Calculated properties

P21/c HfO2 with 6.25% of the cations replaced by Si, epitaxially strained to the (001) plane of the polar phase at -3% biaxial strain, in its own lowest-energy orientation, single Hf30Si2O64 SQS by r2SCAN+rVV10 → ECN(Si) 5.5, average bond length l_av of Si 1.814 Å, ECN(Hf) 6.4, average bond length l_av of Hf 2.097 Å, ECN(O) 3.2, average bond length l_av of O 2.067 Å
monoclinic (P21/c) Hf0.5Zr0.5O2 with Si on 6.25% of the cation sites, clamped to the polar phase's (111) plane at +3% biaxial strain, in its own lowest orientation, one quasi-random Hf15Zr15Si2O64 cell by r2SCAN+rVV10 → ECN(Si) 5.2, average bond length l_av of Si 1.792 Å, ECN(Hf) 6.6, average bond length l_av of Hf 2.124 Å, ECN(Zr) 6.6, average bond length l_av of Zr 2.135 Å
tetragonal (P42/nmc) ZrO2 doped with 3.12 at.% Si (cation basis), zero stress, one Zr31SiO64 special quasirandom structure (SQS) by r2SCAN+rVV10 → ECN(Si) 4.0, average bond length l_av of Si 1.677 Å, ECN(Zr) 6.6, average bond length l_av of Zr 2.150 Å, ECN(O) 3.2, average bond length l_av of O 2.120 Å
antipolar orthorhombic Pbca Hf0.5Zr0.5O2 with a silicon cation fraction of 3.12%, zero stress, one Zr16Hf15SiO64 special quasirandom structure (SQS) by r2SCAN+rVV10 → ECN(Si) 4.7, average bond length l_av of Si 1.768 Å, ECN(Hf) 6.8, average bond length l_av of Hf 2.133 Å, ECN(Zr) 6.8, average bond length l_av of Zr 2.145 Å
antipolar orthorhombic Pbca HfO2 with a silicon cation fraction of 12.5%, zero stress, one Hf28Si4O64 special quasirandom structure (SQS) by r2SCAN+rVV10 → ECN(Si) 4.4, average bond length l_av of Si 1.721 Å, ECN(Hf) 6.7, average bond length l_av of Hf 2.126 Å, ECN(O) 2.9, average bond length l_av of O 2.026 Å
polar orthorhombic (Pca2_1) Hf0.5Zr0.5O2, Gd on 6.25% of cation sites, Si on 3.12% of cation sites, compensating O vacancies on 1.56% of O sites, zero stress, one Zr15Hf14Gd2SiO63 special quasirandom structure (SQS) by r2SCAN+rVV10 → ECN(Si) 4.0, average bond length l_av of Si 1.680 Å, ECN(O) 3.2, average bond length l_av of O 2.107 Å
monoclinic (P21/c) Hf0.5Zr0.5O2 with Si on 3.12% of the cation sites and uncompensated vacancies on 3.12% of the O sites, stress-free, one quasi-random Zr16Hf15SiO62 cell by r2SCAN+rVV10 → ECN(Si) 3.0, average bond length l_av of Si 1.712 Å, ECN(Hf) 6.7, average bond length l_av of Hf 2.125 Å, ECN(Zr) 6.4, average bond length l_av of Zr 2.135 Å
TiO2:Si (rutile, 3 Si_Ti in 8 f.u.), P-1, one SQS, σ_ij = 0 by r2SCAN+rVV10 (remark: not checked against measurements; functionals give different space groups) → effective co-ordination number of silicon 5.3, largest deviation of Si from its ideal lattice site 0.29 Å, largest deviation of O from its ideal lattice site 0.23 Å
TiO2:Si (rutile, 2 Si_Ti in 8 f.u.), one SQS supercell relaxed to zero stress, Cm symmetry by r2SCAN+rVV10 (remark: not checked against measurements) → effective co-ordination number of silicon 5.5, largest deviation of Si from its ideal lattice site 0.29 Å, largest deviation of O from its ideal lattice site 0.20 Å
Si/Ti co-doped tetragonal HfO2 (P42/nmc) with 3.12% Si and 3.12% Ti on the cation sites, zero stress, one Hf30SiTiO64 special quasirandom structure (SQS) by r2SCAN+rVV10 (remark: the tetragonal cell is distorted, and is tetragonal only on average) → ECN(Si) 4.0, average bond length l_av of Si 1.666 Å, ECN(Hf) 6.5, average bond length l_av of Hf 2.126 Å, ECN(Ti) 4.8, average bond length l_av of Ti 1.920 Å
rutile (110) TiO2/SiO2 SL, 2 and 1 cation planes in turn, stress-free, space group Cmcm by r2SCAN+rVV10 (remark: not checked against measurements; functionals give different space groups; one mode may be slightly unstable) → effective co-ordination number of silicon 5.5, largest deviation of Si from its ideal lattice site 0.14 Å, largest deviation of O from its ideal lattice site 0.15 Å
ZrO2 in the antipolar Pbca phase with Si substituting on 3.12% of cation sites and uncompensated V_O on 1.56% of O sites, zero stress, one Zr31SiO63 special quasirandom structure (SQS) by r2SCAN+rVV10 → ECN(Si) 2.9, average bond length l_av of Si 1.769 Å, ECN(Zr) 6.7, average bond length l_av of Zr 2.146 Å, ECN(O) 3.3, average bond length l_av of O 2.132 Å
TiO2:Si (rutile, 1 Si_Ti in 8 f.u.), pseudomorphic (101) layer on RuO2, P-1 symmetry by r2SCAN+rVV10 (remark: not checked against measurements) → effective co-ordination number of silicon 5.9, largest deviation of Si from its ideal lattice site 0.00 Å, largest deviation of O from its ideal lattice site 0.16 Å
tetragonal (P42/nmc) ZrO2 with Si on 6.25% of the cation sites, clamped to the polar phase's (001) plane at 0% biaxial strain, in its own lowest orientation, one quasi-random Zr30Si2O64 cell by r2SCAN+rVV10 (remark: the tetragonal cell is distorted, and is tetragonal only on average) → ECN(Si) 4.0, average bond length l_av of Si 1.669 Å, ECN(Zr) 6.3, average bond length l_av of Zr 2.134 Å, ECN(O) 2.9, average bond length l_av of O 2.075 Å
Si-doped t-HfO2 (P42/nmc) with 3.12% cation substitution and 3.12% of O sites vacant, the vacancies left uncompensated, zero stress, one Hf31SiO62 special quasirandom structure (SQS) by r2SCAN+rVV10 → ECN(Si) 4.0, average bond length l_av of Si 1.671 Å, ECN(Hf) 6.4, average bond length l_av of Hf 2.134 Å, ECN(O) 3.2, average bond length l_av of O 2.102 Å
polar orthorhombic (space group No. 29) ZrO2 with Si on 6.25% of cation sites and uncompensated V_O on 1.56% of the O sublattice, zero stress, one Zr30Si2O63 special quasirandom structure (SQS) by r2SCAN+rVV10 → ECN(Si) 4.8, average bond length l_av of Si 1.731 Å, ECN(Zr) 6.4, average bond length l_av of Zr 2.136 Å, ECN(O) 3.1, average bond length l_av of O 2.085 Å
monoclinic (P21/c) ZrO2 with Si on 12.5% of the cation sites, with the dopants filling adjacent cation planes in turn, normal to the polar phase's a axis, stress-free, Zr28Si4O64 cell by r2SCAN+rVV10 → ECN(Si) 4.6, average bond length l_av of Si 1.726 Å, ECN(Zr) 6.4, average bond length l_av of Zr 2.126 Å, ECN(O) 2.9, average bond length l_av of O 2.037 Å
antipolar orthorhombic Pbca HfO2 with a silicon cation fraction of 6.25%, zero stress, one Hf30Si2O64 special quasirandom structure (SQS) by r2SCAN+rVV10 → ECN(Si) 4.7, average bond length l_av of Si 1.765 Å, ECN(Hf) 6.8, average bond length l_av of Hf 2.130 Å, ECN(O) 3.2, average bond length l_av of O 2.087 Å
monoclinic (P21/c) Hf0.5Zr0.5O2 with Si on 6.25% of the cation sites, stress-free, one quasi-random Hf15Zr15Si2O64 cell by r2SCAN+rVV10 → ECN(Si) 4.4, average bond length l_av of Si 1.721 Å, ECN(Hf) 6.5, average bond length l_av of Hf 2.117 Å, ECN(Zr) 6.5, average bond length l_av of Zr 2.128 Å